First-principles data

CaYPdAu (F-43m); DFT (r2SCAN); ε2 at 0.5 eV excluding the intraband (Drude) term: 30; ε2 at 0.75 eV excluding the intraband (Drude) term: 7.5; ε2 at 1 eV excluding the intraband (Drude) term: 3.7; ε2 at 1.25 eV excluding the intraband (Drude) term: 3.3; ε2 at 1.5 eV excluding the intraband (Drude) term: 6.3; ε2 at 2 eV excluding the intraband (Drude) term: 8.3
C₇H₇Cl₂NO₂S (P1̄, triclinic); r2SCAN+rVV10; ⟨V_Bader⟩(C): 10.0 Å^3; ⟨V_Bader⟩(H): 5.6 Å^3; ⟨V_Bader⟩(O): 18.6 Å^3; ⟨V_Bader⟩(N): 13.2 Å^3; ⟨V_Bader⟩(S): 5.7 Å^3; ⟨V_Bader⟩(Cl): 28.9 Å^3
CaGe₂N₄Sr (I4̄, tetragonal); DFT (r2SCAN); single-crystal elastic constant C16: -5.4 GPa
AgBr₆CsIn (C2, monoclinic); r2SCAN+rVV10 shifted to the HSE06 gap; static index of refraction (electronic only): 2.02; ε_inf: 4.08; RI at 589 nm: 2.35; zero-frequency electronic birefringence Δn(0): 0.402; optical anisotropy Δn (589 nm): 1.163; lowest photon energy with direct absorption coefficient α_dir ≥ 1 μm⁻¹: 1.28 eV
yttrium orthovanadate (YVO₄) (P4/nbm, tetragonal); hybrid DFT (HSE06); calculated minimum direct energy gap: 3.76 eV; calculated Eg (with SOC): 3.75 eV [measured: YVO4 (I41/amd): band gap = 3.8 eV]
AgCl₆Na₂Tl₃ (C2/m, monoclinic); r2SCAN+rVV10; calculated minimum direct energy gap: 2.72 eV; calculated Eg (with SOC): 2.55 eV
Cu₃Pt₂Y (Imm2, orthorhombic); DFT (r2SCAN); single-crystal elastic constant C11: 237 GPa; single-crystal elastic constant C12: 99.8 GPa; single-crystal elastic constant C13: 138 GPa; single-crystal elastic constant C22: 256 GPa; single-crystal elastic constant C23: 88.5 GPa; single-crystal elastic constant C33: 170 GPa
GaIrNb₆ (Pm3̄, cubic); DFT (r2SCAN); ⟨V_Bader⟩(Nb): 15.9 Å^3; ⟨V_Bader⟩(Ir): 23.4 Å^3; ⟨V_Bader⟩(Ga): 17.9 Å^3